Calculations on a complex of a substitutional Ag impurity at the Zn site and a substitutional N impurity at the O site (Ag_Zn–N_O) in ZnO (charge +2, spin 1, about Cs symmetry, nucleus: O with 4 Zn at 1.91 to 2.06 Å, 4.68 Å from the atom with the most spin) with PBEsol on HSE06 geometries yield an isotropic ¹⁷O HFCC of 2.61 MHz, a uniaxial hyperfine constant b of the oxygen-17 nucleus (A∥ = a + 2b) of 0.73 MHz and a spin-up minus spin-down electron count in the atom's Voronoi cell of -0.007 electrons.
With DD-PBE0 on HSE06 geometries, we obtain for a complex of a substitutional N impurity at the O site and a substitutional Na impurity at the Mg site (N_O–Na_Mg) in MgO (charge -1, spin 1/2, about C4v symmetry, nucleus: O with 5 Mg at 2.00 to 2.09 Å and 1 Na at 2.22 Å, 3.11 Å from the atom with the most spin, mean of 4 alike) an isotropic ¹⁷O HFCC of -2.96 MHz, a uniaxial hyperfine constant b of the oxygen-17 nucleus (A∥ = a + 2b) of -1.88 MHz, an e²qQ/h for ¹⁷O of 1.27 MHz and a spin-up minus spin-down electron count in the atom's Voronoi cell of 0.009 electrons.
Calculations on a substitutional Bi impurity at the La site (Bi_La) in hexagonal La2O3 (charge +1, spin 1/2, about C3v symmetry, nucleus: O with 1 Bi at 2.14 Å and 3 La at 2.42 to 2.43 Å, 2.75 Å from the atom with the most spin) with HSE06 (remark: this charge is never the stable one) yield an isotropic ¹⁷O HFCC of 5.41 MHz, a uniaxial hyperfine constant b of the oxygen-17 nucleus (A∥ = a + 2b) of -0.78 MHz, an e²qQ/h for ¹⁷O of -3.84 MHz, an EFG asymmetry (Vxx − Vyy)/Vzz of 0.00, a spin-up minus spin-down electron count in the atom's Voronoi cell of -0.002 electrons and an integrated s spin density inside the atomic PAW sphere of -0.001 electrons.
Calculations on Mn on Hf's site in HfZrO4 in Pc (polar orthorhombic phase, Hf and Zr in alternate (001) planes, charge +1, spin 2, about C1 symmetry, nucleus: O with 2 Hf at 2.01 to 2.23 Å and 1 Zr at 2.16 Å, 4.01 Å from the atom with the most spin) with r2SCAN on HSE06 geometries (remark: a state with opposed spins is lower; the ground state is unsure; in a test radical the isotropic part was over 25% off the all-electron value) yield an isotropic ¹⁷O HFCC of -3.14 MHz and a uniaxial hyperfine constant b of the oxygen-17 nucleus (A∥ = a + 2b) of -2.81 MHz.
Calculations on a complex of a substitutional Cl impurity at the O site and a substitutional Ga impurity at the Al site (Cl_O–Ga_Al) in α-Al2O3 in #167 (charge 0, spin 1/2, about C1 symmetry, nucleus: O with 3 Al at 1.83 to 1.93 Å and 1 Ga at 1.98 Å, 1.98 Å from the atom with the most spin) with HSE06 (remark: this charge is never the stable one) yield an isotropic ¹⁷O HFCC of -131 MHz, a uniaxial hyperfine constant b of the oxygen-17 nucleus (A∥ = a + 2b) of -16.5 MHz, a spin-up minus spin-down electron count in the atom's Voronoi cell of 0.103 electrons, an integrated s spin density inside the atomic PAW sphere of 0.014 electrons and a p contribution to the site's PAW-sphere spin magnetisation of 0.076 electrons.
Calculations on a complex of a substitutional Ga impurity at the Si site and a substitutional P impurity at the Si site (Ga_Si–P_Si) in quartz (SiO2) in #154 (charge +1, spin 1/2, about C1 symmetry, nucleus: O with 2 Si at 1.60 to 1.64 Å, 2.51 Å from the atom with the most spin) with r2SCAN on HSE06 geometries (remark: HSE06, which gave the structure, may spread the hole too far; in a test radical the isotropic part was over 25% off the all-electron value) yield an isotropic ¹⁷O HFCC of -18.7 MHz and a uniaxial hyperfine constant b of the oxygen-17 nucleus (A∥ = a + 2b) of -17.8 MHz.
Calculations on Al on Si's site next to N on O's site in HfSiO4 in I41/amd (charge +3, spin 1/2, about C1 symmetry, nucleus: O with 1 Si at 1.63 Å and 2 Hf at 2.14 to 2.22 Å, 3.14 Å from the atom with the most spin) with PBEsol on HSE06 geometries yield an isotropic ¹⁷O HFCC of -1.50 MHz, a uniaxial hyperfine constant b of the oxygen-17 nucleus (A∥ = a + 2b) of -1.19 MHz, an e²qQ/h for ¹⁷O of -2.21 MHz and a spin-up minus spin-down electron count in the atom's Voronoi cell of 0.007 electrons.
Calculations on a complex of a substitutional Lu impurity at the Hf site and a substitutional Ta impurity at the Hf site (Lu_Hf–Ta_Hf) in monoclinic HfO2 (charge -1, spin 1/2, about C1 symmetry, nucleus: O with 1 Ta at 2.03 Å and 2 Hf at 2.07 to 2.12 Å, 2.03 Å from the atom with the most spin) with HSE06 yield an isotropic ¹⁷O HFCC of 4.07 MHz, a uniaxial hyperfine constant b of the oxygen-17 nucleus (A∥ = a + 2b) of -3.32 MHz, an e²qQ/h for ¹⁷O of -1.66 MHz, an EFG asymmetry (Vxx − Vyy)/Vzz of 0.85, a spin-up minus spin-down electron count in the atom's Voronoi cell of 0.035 electrons and an integrated s spin density inside the atomic PAW sphere of -0.001 electrons.